When an Al dopant on a Si site (AlSi) (site 3 of 3) in ordered Si0.5Ge0.1Sn0.4 (space group #119) (1/15 substitution) is calculated with r2SCAN+D3(BJ)-ATM, the substitution energy E_sub is 0.21 eV.

When a Sb dopant on a Pt site (SbPt) in platinum dinitride (space group #205) (1/16 substitution) is calculated with r2SCAN meta-GGA (remark: doubtful), the substitution energy E_sub is 2.47 eV.

We ran vdW-DF2 on a Fe dopant on a Ru site (FeRu) in LaRuSbO6 (space group #149) (1/6 substitution) (remark: doubtful: it includes the strain energy of another functional's geometry) and found that its substitution energy E_sub is -0.67 eV.

We ran r2SCAN meta-GGA on Sr substituting for Ca in BaCaFe2O6 (space group P4/mmm) (1 in 4) and found that its substitution energy E_sub is -0.20 eV.

When Ga substituting for Sn in SnTiO3 (space group P-1) (1 in 6) is calculated with DFT-LDA (remark: doubtful: it includes the strain energy of another functional's geometry), the substitution energy E_sub is 0.66 eV.

We ran PET-OMat-S (machine-learned potential) on a Na dopant on an In site (NaIn) in Bi2Te3-type diindium tritelluride (space group #166) (1/14 substitution) (remark: doubtful: it includes the strain energy of another functional's geometry) and found that its substitution energy E_sub is -0.18 eV.

We ran r2SCAN meta-GGA on an I dopant on a Te site (ITe) in Cu2HgGeSe2Te2 (space group #5) (1/8 substitution) and found that its substitution energy E_sub is 0.46 eV.

When a Te dopant on a Se site (TeSe) (site 1 of 2) in Cu3PSSe3 (space group #8) (1/12 substitution) is calculated with HSE06 hybrid DFT, the substitution energy E_sub is 0.48 eV.

When a S dopant on a Br site (SBr) in ordered ZrBr0.5Cl2.5 (space group #38) (1/4 substitution) is calculated with vdW-DF-cx (remark: doubtful: it includes the strain energy of another functional's geometry), the substitution energy E_sub is -0.12 eV.

We ran optB88-vdW on Re substituting for Y in YB6 (space group Pm-3m) (1 in 8) (remark: doubtful: it includes the strain energy of another functional's geometry) and found that its substitution energy E_sub is 6.25 eV.

When an As dopant on a Se site (AsSe) in CuIn2S2Se2 (space group #5) (1/10 substitution) is calculated with HSE06 hybrid DFT, the substitution energy E_sub is 0.40 eV.

When a Ta dopant on a Mg site (TaMg) (site 1 of 2) in dimagnesium silicate (space group #164) (1/8 substitution) is calculated with DFT-LDA (remark: doubtful: it includes the strain energy of another functional's geometry), the substitution energy E_sub is 5.64 eV.

When a K dopant on a Ba site (KBa) in intermetallic BaCa2LaAg4 (space group #166) (1/4 substitution) is calculated with DFT (PBEsol), the substitution energy E_sub is 1.06 eV.

We ran DFT (PBEsol) on a Pb dopant on a Mg site (PbMg) in intermetallic MgSc2Ni (space group #123) (1/8 substitution) and found that its substitution energy E_sub is -1.21 eV.

When a Li dopant on a Zn site (LiZn) (site 1 of 3) in MgLa2Zn4Si3 (magnesium lanthanum zinc silicide) (space group #21) (1/12 substitution) is calculated with PET-OMAD-S (machine-learned potential), the substitution energy E_sub is -0.48 eV.

When a N dopant on an O site (NO) in Ba2RuFeO6 (barium ruthenium iron oxide) (space group #225) (1/24 substitution) is calculated with r2SCAN meta-GGA (remark: not the ground state; doubtful), the substitution energy E_sub is 3.68 eV.

When an In dopant on an Al site (InAl) in SrAl2Se4 (strontium aluminum selenide) (space group #66) (1/16 substitution) is calculated with HSE06 hybrid DFT (remark: doubtful: it includes the strain energy of another functional's geometry), the substitution energy E_sub is 1.16 eV.

We ran SCAN+rVV10 on Cd substituting for Zn in ZnInGa3 (space group P1) (1 in 5) (remark: doubtful: it includes the strain energy of another functional's geometry) and found that its substitution energy E_sub is 0.17 eV.

When Al substituting for V in CaV2O5 (space group Pmmn) (1 in 8) is calculated with HSE06 hybrid DFT, the substitution energy E_sub is 0.55 eV.

When Cl substituting for B in Cr2B (space group I4/mcm) (1 in 8) is calculated with SG4 (remark: doubtful: it includes the strain energy of another functional's geometry), the substitution energy E_sub is 4.09 eV.

We ran HSE06 hybrid DFT on a P dopant on a N site (PN) (site 3 of 5) in Ga5AlN5As (space group #8) (1/15 substitution) and found that its substitution energy E_sub is 1.47 eV.

We ran r2SCAN meta-GGA on a H dopant on an O site (HO) (next to 4 La) in lanthanum stannate (space group #227) (1/28 substitution) and found that its substitution energy E_sub is 6.47 eV.

When a Br dopant on a Se site (BrSe) in a sheet of PtSSe (1/12 substitution) is calculated with AM05 (remark: doubtful: it includes the strain energy of another functional's geometry), the substitution energy E_sub is 0.90 eV.

When Zn substituting for Cu in KCuH2 (space group I-42d) (1 in 8) is calculated with MS1 (remark: doubtful), the substitution energy E_sub is 1.69 eV.

When a Te dopant on a Ga site (TeGa) in 2H-gallium(III) arsenide (1/18 substitution) is calculated with MACE-MPA-0 (machine-learned potential), the substitution energy E_sub is 2.44 eV.

When I substituting for Te in PbCd3Se3Te (space group Pmm2) (1 in 4) is calculated with DFT (PBEsol), the substitution energy E_sub is 0.60 eV.

When Ir substituting for Co in V6RuCo (space group Pm-3) (1 in 4) is calculated with HSE06 hybrid DFT, the substitution energy E_sub is -2.44 eV.

When a Cu dopant on an Au site (CuAu) in intermetallic Ca3Pd8Au (space group #160) (1/4 substitution) is calculated with DFT (PBEsol), the substitution energy E_sub is 0.84 eV.

We ran rev-vdW-DF2 on a W dopant on a Nb site (WNb) in intermetallic SrNbIr (space group #129) (1/8 substitution) (remark: doubtful: it includes the strain energy of another functional's geometry) and found that its substitution energy E_sub is 0.83 eV.

When a Zn dopant on a Pd site (ZnPd) in intermetallic MgPtPd2 (space group #123) (1/16 substitution) is calculated with r2SCAN+rVV10+SOC (remark: doubtful: it includes the strain energy of another functional's geometry), the substitution energy E_sub is -0.76 eV.

When a vanadium dopant on a Ca site in K2NiF4-type C2S (space group #139) (1/10 substitution) is calculated with HSE06 hybrid DFT (remark: doubtful: it includes the strain energy of another functional's geometry), the substitution energy E_sub is 2.57 eV.

We ran revTPSS on a substitutional Re atom (ReW) in wolfram (1/32 substitution) (remark: doubtful: it includes the strain energy of another functional's geometry) and found that its substitution energy E_sub is 0.24 eV.